formula, symmetry, theory, result, expt.
KCO₃, "P2₁2₁2, #18", DFT-r2SCAN, modulus of rigidity 7 GPa; modulus of elasticity 20 GPa, -
wolframite-type ScNbO₄, "P2/c, #13", DFT-r2SCAN, modulus of rigidity 69 GPa; modulus of elasticity 184 GPa, -
BiSb₂S₅, "C2/m, #12", HSE06+D3, V/N 23.3 Å3/atom, -
Ca₄PdO₆, "R3̄c, #167", DFT-r2SCAN, magnetic moment per atom 0.00 μB/atom, -
Ti₂MoCr, "R3̄m, #166", DFT-r2SCAN, crystal density 6.46 g/cm^3; energy relative to competing phases 34 meV/atom; cohesive energy E_c 4.65 eV per atom; density of states at the Fermi level 0.83 per eV per atom, -
FeIr₂, "P3̄m1, #164", DFT-r2SCAN, incompressibility 284 GPa, -
Zr3TaWN3, P4/nmm, DFT-r2SCAN, modulus of rigidity 130.2 GPa; modulus of elasticity 334 GPa, -
CaCl₂F₁₂, "P3̄, #147", DFT-r2SCAN, V/N 14.9 Å3/atom, -
ReTe2Cl12, P-1, DFT-HSE06, computed min. direct gap 2.62 eV, -
BiTeF, "P3m1, #156", DFT-HSE06, computed min. direct gap 1.66 eV; computed band gap with SOC 0.59 eV, -
LiMg₂BiTe, "R3m, #160", r2SCAN+rVV10, crystal density 4.50 g/cm^3; energy relative to competing phases 25 meV/atom; cohesive energy E_c 2.76 eV per atom, -
rock salt ScN, "Fm3̄m, #225", DFT-r2SCAN, crystal density 4.30 g/cm^3; energy relative to competing phases -280 meV/atom; cohesive energy E_c 6.59 eV per atom, "density 4.21 g/cm³ (cubic, theoretical density), cohesive energy 6.7 eV per atom (rock-salt)"
YMg₃N₃, "R3̄, #148", DFT-r2SCAN, V/N 13.4 Å3/atom, -
LaMgTiN₃, "Cmcm, #63", DFT-r2SCAN, enthalpy of formation -1.43 eV per atom, -
Rb3PbO, R-3m, HSE06 with spin-orbit coupling, computed VBM–CBM gap 0.46 eV, -
BaYCu2O5, P4/mmm, DFT-r2SCAN, incompressibility 147 GPa, -